Calculated properties

Cr2ZnC (space group R-3m), (11-20) surface, 5.6 Å film by GGA-PBEsol => γ_surf 2.79 J/m2
(001) Ti3Ni surface (space group Cmcm, #63), 4.1 Å slab by r²SCAN => γ_surf 1.97 J/m2
(0001) ScTi3In3 surface (space group P63/m, #176), 4.7 Å slab by r²SCAN => γ_surf 1.24 J/m2
ScFe4Si2 (space group P42/mnm), (001) surface, 7.4 Å film by GGA-PBEsol => γ_surf 2.81 J/m2
(010) TaNb2Mo3 surface (space group Cmmm, #65), 6.9 Å slab by r²SCAN => γ_surf 2.74 J/m2
(100) FrCuF3 surface (space group I4/mcm, #140), 9.9 Å slab by GGA-PBEsol => γ_surf 0.19 J/m2
Sc4CNO2 (space group I4/mmm), (100) surface, 6.7 Å film by HISS (remark: doubtful: it includes the strain energy of another functional's geometry) => γ_surf 1.27 J/m2
α-PbO2 (space group Pbcn), (010) surface, 8.9 Å film by HSE06 (remark: doubtful: it includes the strain energy of another functional's geometry) => γ_surf 0.95 J/m2
(110) CaMgAu2 surface (space group P4/mmm, #123), 12.1 Å slab by HISS+SOC (remark: doubtful: it includes the strain energy of another functional's geometry) => γ_surf 0.74 J/m2
(010) Ca3Cu2O5 surface (space group Immm, #71), 7.6 Å slab by r²SCAN => γ_surf 1.27 J/m2
(100) UFe2CSi surface (space group Cmcm, #63), 5.5 Å slab by MACE-MPA-0 (machine-learned potential) => γ_surf 2.21 J/m2
(010) CdHgZnSe3 surface (space group Cm, #8), 10.5 Å slab by r²SCAN => γ_surf 0.30 J/m2
(100) CaPd2In7 surface (space group I4/mmm, #139), 4.6 Å slab by GGA-PBEsol => γ_surf 0.84 J/m2
CsCdInP2 (space group C2/m), (100) surface, 13.7 Å film by r²SCAN => γ_surf 0.28 J/m2
(001) TaSn surface (space group P213, #198), 5.4 Å slab by HSE06 (remark: doubtful: it includes the strain energy of another functional's geometry) => γ_surf 1.39 J/m2
(100) TaV2Co5 surface (space group I4/mmm, #139), 9.0 Å slab by GGA-PBEsol => γ_surf 3.27 J/m2
Ta3Si (space group I-4), (100) surface, 10.2 Å film by optB88-vdW (remark: doubtful: it includes the strain energy of another functional's geometry) => γ_surf 2.86 J/m2
(101) La4YGa5 surface (space group P4/mmm, #123), 14.4 Å slab by HSE06 (remark: doubtful: it includes the strain energy of another functional's geometry) => γ_surf 1.20 J/m2
InGa4P5 (space group R3m), (11-20) surface, 5.9 Å film by LDA (remark: doubtful: it includes the strain energy of another functional's geometry) => γ_surf 0.96 J/m2
SrGeF6 (strontium hexafluorogermanate) (space group Fm-3m, #225), (110) slab, 8.9 Å slab by r²SCAN => γ_surf 0.60 J/m2
(101) RhPdBi4 surface (space group P4/mmm, #123), 15.4 Å slab by r²SCAN => γ_surf 0.59 J/m2
(010) Na2PtS2 surface (space group Immm, #71), 6.6 Å slab by r²SCAN => γ_surf 0.36 J/m2
HfMoSi4 (space group P4/mmm), (101) surface, 12.0 Å film by GGA-PBEsol => γ_surf 2.10 J/m2
(11-20) Ni3Au2CuSn6 surface (space group P-31m, #162), 10.6 Å slab by MACE-MPA-0 (machine-learned potential) => γ_surf 0.72 J/m2
(10-11) MgIn6Sn2 surface (space group P-3m1, #164), 8.2 Å slab by LDA => γ_surf 0.54 J/m2
NaTl2CrCl6 (space group P-3m1), (10-10) surface, 11.9 Å film by r²SCAN => γ_surf 0.10 J/m2
(100) SrNi2Si surface (space group Pmmn, #59), 4.0 Å slab by PET-OMat-S (machine-learned potential) => γ_surf 1.16 J/m2
(100) MgTi2Pt2 surface (space group P4/mbm, #127), 7.5 Å slab by GGA-PBEsol => γ_surf 2.34 J/m2
(10-10) Mn3Sn surface (space group P63/mmc, #194), 4.6 Å slab by LDA (remark: doubtful: it includes the strain energy of another functional's geometry) => γ_surf 1.77 J/m2
(11-20) Mo3Ru5 surface (space group P-6m2, #187), 6.8 Å slab by r²SCAN => γ_surf 2.97 J/m2
MgLaCu2Al (space group I-4m2), (100) surface, 6.2 Å film by PET-OMat-S (machine-learned potential) => γ_surf 1.02 J/m2
(100) UCuC2 surface (space group P4/nmm, #129), 5.2 Å slab by GGA-PBEsol => γ_surf 2.50 J/m2